| Compound | Space group | System | Method | Remark | Result |
|---|---|---|---|---|---|
| Ca3MgS3O | Amm2 | - | DFT (r2SCAN) | - | energy of formation -2.38 eV per atom |
| SnNiSc | P-62m | (10-10)-oriented surface, d_slab = 12.3 Å | hybrid DFT (HSE06) | doubtful: it includes the strain energy of another functional's geometry | surface energy 1.59 J/m² |
| Sb2AsS2 | C2/m | - | HSE06+D3(BJ) | - | calculated widest gap near the Fermi level 0.387 eV; calculated gap between filled and empty levels 0.387 eV |
| Pd4CaP2 | P4_2/mnm | - | MACE-MPA-0 (machine-learned potential) | - | shear modulus (Hill average) 34.06 GPa; Young's modulus (Hill average) 93.16 GPa; elastic constant C11 160.6 GPa; elastic constant C12 99.54 GPa; elastic constant C13 98.34 GPa; elastic constant C33 143.9 GPa |
| CoNiGe | Pmc21 | neutral Ni-on-Ge antisite (next to 3 Co and 7 Ni), 24-atom cell | hybrid DFT (HSE06) | - | density of states within about 0.4 eV of the Fermi level 0.242 states/eV per atom; spin polarisation near the Fermi level 1.53 %; net spin moment of the cell 14.56 μB; largest spin moment on one atom 1.646 μB |
| Ga2InRhSc4 | R-3m | (10-10)-oriented surface, d_slab = 5.5 Å | DFT (r2SCAN) | - | mean distance to the nearest neighbour 2.749 Å; distance between the film's outermost nuclei 4.405 Å; shortest distance between two atoms 2.506 Å |
| NiPSe3 | C2/m | nanosheet, 1 ML | DFT (r2SCAN) | not the ground state | electron affinity 4.64 eV |
| NiLaO3 | Imma | neutral Li_i, 40-atom host supercell | HISS | - | net spin moment of the cell 9 μB; largest spin moment on one atom 1.421 μB |
| FeWBaP2 | I-4m2 | (100)-oriented surface, d_slab = 5.8 Å | PBEsol+SOC | - | work function 3.54 eV |
| VNbMo2Se8 | Pmm2 | - | r²SCAN+D3(BJ) | - | density 6.447 g/cm³; mean distance to the nearest neighbour 2.522 Å; lattice constant a 3.345 Å; lattice constant b 12.79 Å; lattice constant c 5.825 Å; mean distance from V to its 6 nearest neighbours 2.497 Å |
| GaRuF6 | R-3 | - | DFT (PBEsol) | - | calculated widest gap near the Fermi level 1.030 eV; calculated gap between filled and empty levels 0.104 eV |
| Ag3AuPt2 | P-3m1 | (0001)-oriented surface, d_slab = 21.2 Å | GAM | - | work function 4.58 eV |
| MnFe2Si | Fm-3m | - | DFT (r2SCAN) | - | density of states within about 0.4 eV of the Fermi level 0.722 states/eV per atom; spin polarisation near the Fermi level 93.95 %; largest spin moment on one atom 2.828 μB |
| Al4Ga3InSe8 | P3m1 | neutral V_Ga (site 3 of 3), 48-atom supercell, referenced to the pure elements | rVV10 | - | defect formation energy 1.72 eV |
| InCu3Ag | P-1 | neutral In_Cu (site 4 of 4), 30-atom host supercell | DFT (r2SCAN) | - | mean outward shift of the defect site's first shell of neighbours 0.090 Å; largest shift of a host atom 0.174 Å |
| Co2YGe2 | P4/nmm | (100)-oriented surface, d_slab = 8.0 Å | DFT-LDA | doubtful: it includes the strain energy of another functional's geometry | surface energy 1.74 J/m² |
| Ni4Co | I4/m | (110)-oriented surface, d_slab = 11.6 Å | DFT (r2SCAN) | - | net moment 0.99 μB per atom |
| Al2InP3 | P3m1 | Zn_Al (site 4 of 4), 1 of 16 replaced | DFT (PBEsol) | - | substitution energy 1.24 eV |
| LiBaGaP2 | C2/m | (100) surface, 10.8 Å film | GAM | - | electron affinity 2.69 eV |
| Sn4Pb6S6Te3Se | Cm | - | PET-MAD-S 1.6 (machine-learned potential) | - | energy of formation -0.52 eV per atom |
| Al3Ga5As7Sb | Pm | Be_Al (site 1 of 3), 1 of 6 replaced | DFT (r2SCAN) | - | substitution energy 1.11 eV |
| VCoO4 | Cmcm | (110)-oriented surface, d_slab = 13.5 Å | HISS | - | net moment 0.11 μB per atom |
| BiInRh | F-43m | (110)-oriented surface, d_slab = 20.5 Å | DFT-LDA | - | calculated band gap 0.00 eV |
| AlInTe3 | P2_1/c | (010)-oriented surface, d_slab = 16.2 Å | TASK | doubtful: the cells may differ in a second way, such as a distortion that only some of them made, so their differences needn't come from the stated change | ionization potential 5.79 eV |